Calculated properties

Y2O3 (110)/Pt (110) by r²SCAN+rVV10 (remark: this method missed its lab check) → zero-frequency relative permittivity of the film in the normal direction 12.5
Sc2O3 (110)/In2O3 (110) by r²SCAN+rVV10 → work of separation 3.03 J/m^2, closest atomic contact across the interface 2.08 angstrom, interface dipole Δ -0.79 eV